crystal; case; method; remark; binding energy Eb of the silicon 2p3/2 level with respect to the vacuum level of the surface without adsorbates (calibrated to one measured line) [eV]; silicon 2p3/2 core-electron binding energy shift (ΔCEBE) from the same level in the substrate [eV]; Si 2p3/2 initial-state shift vs. the substrate line [eV]; final-state component of the Si 2p3/2 CLS (referenced to the substrate line) [eV]
clean Si(100)-p(2×2) surface with asymmetric dimers; "surface Si atom (bonded to 3 Si, and to I of the adsorbate; 0.3 Å below the adsorbate-free surface's top heavy atom) beside reacted HI (split into I (on Si) and H (on Si)), coverage 0.85 × 10¹⁴ cm⁻²"; r²SCAN ΔSCF on r²SCAN+rVV10 geometries; "its lab check passed, but had no case like this; other products may be lower"; 104.83; 0.58; 0.46; 0.12